When platinum substituting for palladium in Ba$_8$Pd$_3$Cu (No. 166) (1 in 6) is calculated with r²SCAN+D3(BJ)-ATM (remark: doubtful: it includes the strain energy of another functional's geometry), the substitution energy is -0.8 eV.